crystal & case & theory & remark & shortest axis of the pseudocubic unit cell [Å] & second-longest pseudocubic lattice parameter [Å] & longest pseudocubic axis [Å] \\
\hline
Hf0.5Zr0.5O2:Gd,Ge (P21/c monoclinic), Gd on 12.5% and Ge on 6.25% of cation sites, compensating vacancies on 3.12% of O sites & zero external stress, random alloy modelled by one Hf13Zr13Gd4Ge2O62 SQS & r²SCAN+rVV10 & not checked against measurements & 5.177 & 5.182 & 5.333 \\
monoclinic (P21/c) Hf0.5Zr0.5O2 with Ga on 6.25% of the cation sites and compensating vacancies on 1.56% of the O sites & stress-free, one quasi-random Hf15Zr15Ga2O63 cell & r²SCAN+rVV10 & not checked against measurements & 5.114 & 5.169 & 5.290 \\